DFT results

Calculations on triclinic TaTe2Br6 (P-1, triclinic) with r2SCAN+rVV10 yield a gap slope with pressure of -130 meV/GPa, a theoretical gap slope with log volume of 1.70 eV, a theoretical least direct gap slope with log volume of 1.82 eV and a hydrostatic bulk modulus of 13.1 GPa.
Calculations on orthorhombic SrCaPt2Sn4 (Amm2, orthorhombic) with DFT-r2SCAN yield an electrons per atom (filled shells, Pt 5d) of 9.1, a band centre from the Fermi level (filled shells, Pt 5d) of -3.73 eV, an electrons per atom (filled shells, Sn 5s) of 1.6, a band centre from the Fermi level (filled shells, Sn 5s) of -7.51 eV, an electrons per atom (filled shells, Sn 5p) of 2.9 and a band centre from the Fermi level (filled shells, Sn 5p) of -3.21 eV.